| Formula | Space group | Method | Result |
|---|---|---|---|
| TaMnAl | R3̄m, #166 | r2SCAN | free-carrier plasma frequency 1.67 eV; vF,rms 1.71 ×10⁵ m/s; product of resistivity and mean free path 31.9 ×10⁻¹⁶ Ω m²; smallest intraband plasma frequency 1.61 eV; ħω_p (max) 1.71 eV; resistivity–mean free path product along the best axis 31.3 ×10⁻¹⁶ Ω m² |
| BaAu₂In₃ | C2/m, #12 | r2SCAN | free-carrier plasma frequency 3.82 eV; vF,rms 6.30 ×10⁵ m/s; product of resistivity and mean free path 22.4 ×10⁻¹⁶ Ω m²; smallest intraband plasma frequency 2.59 eV; ħω_p (max) 4.90 eV; resistivity–mean free path product along the best axis 13.8 ×10⁻¹⁶ Ω m² |
| CrBAsO | Pmc2₁, #26 | r2SCAN | free-carrier plasma frequency 2.40 eV; vF,rms 4.33 ×10⁵ m/s; product of resistivity and mean free path 44.1 ×10⁻¹⁶ Ω m²; smallest intraband plasma frequency 0.85 eV; ħω_p (max) 3.96 eV; resistivity–mean free path product along the best axis 18.4 ×10⁻¹⁶ Ω m² |
| Dy2CuGe6 | Amm2 | r2SCAN | free-carrier plasma frequency 3.93 eV; vF,rms 7.34 ×10⁵ m/s; product of resistivity and mean free path 25.4 ×10⁻¹⁶ Ω m²; smallest intraband plasma frequency 2.92 eV; ħω_p (max) 4.45 eV; resistivity–mean free path product along the best axis 21.5 ×10⁻¹⁶ Ω m² |
| Au₅In₄ | C2/m, #12 | r2SCAN | free-carrier plasma frequency 6.74 eV; vF,rms 11.2 ×10⁵ m/s; product of resistivity and mean free path 12.6 ×10⁻¹⁶ Ω m²; smallest intraband plasma frequency 6.20 eV; ħω_p (max) 7.35 eV; resistivity–mean free path product along the best axis 10.8 ×10⁻¹⁶ Ω m² |
| Au₂Zn | Immm, #71 | r2SCAN | free-carrier plasma frequency 8.69 eV; vF,rms 13.8 ×10⁵ m/s; product of resistivity and mean free path 9.15 ×10⁻¹⁶ Ω m²; smallest intraband plasma frequency 8.50 eV; ħω_p (max) 8.95 eV; resistivity–mean free path product along the best axis 8.55 ×10⁻¹⁶ Ω m² |
| Mg₆ZnIn₃ | P2₁/m, #11 | r2SCAN | free-carrier plasma frequency 5.95 eV; vF,rms 8.80 ×10⁵ m/s; product of resistivity and mean free path 13.2 ×10⁻¹⁶ Ω m²; smallest intraband plasma frequency 5.69 eV; ħω_p (max) 6.19 eV; resistivity–mean free path product along the best axis 12.1 ×10⁻¹⁶ Ω m² |
| Ta₄NbGeB₂ | I4/mcm, #140 | r2SCAN | free-carrier plasma frequency 3.48 eV; vF,rms 4.86 ×10⁵ m/s; product of resistivity and mean free path 20.5 ×10⁻¹⁶ Ω m²; smallest intraband plasma frequency 3.34 eV; ħω_p (max) 3.54 eV; resistivity–mean free path product along the best axis 19.3 ×10⁻¹⁶ Ω m² |
| Zr₂CuAg | Pmma, #51 | r2SCAN | free-carrier plasma frequency 4.51 eV; vF,rms 5.06 ×10⁵ m/s; product of resistivity and mean free path 12.9 ×10⁻¹⁶ Ω m²; smallest intraband plasma frequency 4.19 eV; ħω_p (max) 4.69 eV; resistivity–mean free path product along the best axis 11.9 ×10⁻¹⁶ Ω m² |
| ErRu₂P₂ | I4/mmm, #139 | r2SCAN | free-carrier plasma frequency 4.38 eV; vF,rms 5.61 ×10⁵ m/s; product of resistivity and mean free path 15.9 ×10⁻¹⁶ Ω m²; smallest intraband plasma frequency 3.80 eV; ħω_p (max) 5.36 eV; resistivity–mean free path product along the best axis 11.4 ×10⁻¹⁶ Ω m² |
| Mg2Au4ZnAl | R-3m | r2SCAN | free-carrier plasma frequency 8.35 eV; vF,rms 13.4 ×10⁵ m/s; product of resistivity and mean free path 9.64 ×10⁻¹⁶ Ω m²; smallest intraband plasma frequency 8.05 eV; ħω_p (max) 8.50 eV; resistivity–mean free path product along the best axis 9.31 ×10⁻¹⁶ Ω m² |
| Rh7Al | Fm-3m | r2SCAN | free-carrier plasma frequency 7.41 eV; vF,rms 5.55 ×10⁵ m/s; product of resistivity and mean free path 5.26 ×10⁻¹⁶ Ω m² |
| Hf3Sb | I-4 | r2SCAN | free-carrier plasma frequency 1.45 eV; vF,rms 1.79 ×10⁵ m/s; product of resistivity and mean free path 46.1 ×10⁻¹⁶ Ω m²; smallest intraband plasma frequency 1.17 eV; ħω_p (max) 1.88 eV; resistivity–mean free path product along the best axis 29.8 ×10⁻¹⁶ Ω m² |
| KCu₃F₉ | Amm2, #38 | r2SCAN | free-carrier plasma frequency 2.22 eV; vF,rms 5.80 ×10⁵ m/s; product of resistivity and mean free path 57.8 ×10⁻¹⁶ Ω m²; smallest intraband plasma frequency 0.14 eV; ħω_p (max) 3.83 eV; resistivity–mean free path product along the best axis 19.3 ×10⁻¹⁶ Ω m² |
| SrCu₃Al₅ | Cmcm, #63 | r2SCAN | free-carrier plasma frequency 4.37 eV; vF,rms 6.53 ×10⁵ m/s; product of resistivity and mean free path 17.7 ×10⁻¹⁶ Ω m²; smallest intraband plasma frequency 3.60 eV; ħω_p (max) 5.34 eV; resistivity–mean free path product along the best axis 12.6 ×10⁻¹⁶ Ω m² |
| VW₂Mn₅B₂ | P4/mbm, #127 | r2SCAN | free-carrier plasma frequency 2.51 eV; vF,rms 2.35 ×10⁵ m/s; product of resistivity and mean free path 21.3 ×10⁻¹⁶ Ω m²; smallest intraband plasma frequency 1.80 eV; ħω_p (max) 3.51 eV; resistivity–mean free path product along the best axis 12.7 ×10⁻¹⁶ Ω m² |